## KC (space group P-62m)
PBEsol results
static relative permittivity: 8

## SnGeSSe (space group Pmn2_1)
LDA results
bulk modulus B: 40 GPa